Computed values

Formula & Symmetry & Case & Theory & Remark & Result \\
\hline
WNbS4 & - & two-dimensional crystal & DFT-PBEsol & - & vacuum work function 6.0 eV \\
monoclinic ordered ZnGeAs0.5P1.5 & C2 & under 3 GPa & MACE-MPA-0 (machine-learned potential) & - & mean atomic volume 20 A^3/atom \\
orthorhombic WTiO5 & Pmn21 & +1% (001) biaxial strain & DFT-PBEsol & - & calculated E_gap 0.9 eV \\
YAl3N4 & Cmmm & - & DFT-PBE & - & lattice parameter a 6.141 Å; unit cell dimension b 8.571 Å; lattice parameter c 3.081 Å; mass per unit volume 4.626 g/cm³; nearest-neighbor distance averaged over all atoms 2.093 Å; shortest Al–neighbor distance in the first coordination shell 2.012 Å \\
orthorhombic Ta5Nb & Cmmm & - & DFT-PBEsol & - & average DOS within approximately ±0.2 eV of the Fermi level 1.303 states/eV per atom \\
D022 Al3Ta & - & - & SevenNet-0 (machine-learned potential) & without LO-TO splitting & highest phonon wavenumber at q = 0 (without LO–TO splitting) 310 cm⁻¹ \\
monoclinic PtHfS4 & P2/m & - & PET-OMat-S+D3(BJ) (machine-learned potential) & - & mean atomic volume 20 A^3/atom \\
trigonal ordered W0.5Mo0.5N & P-3m1 & - & DFT-PBE & doubtful: the cells may differ in a second way, such as a distortion that only some of them made, so their differences needn't come from the stated change & average DOS within approximately ±0.4 eV of the Fermi level 0.464 states/eV per atom; relative energy E_rel (reference: Cm ordering) 14.17 meV atom⁻¹ \\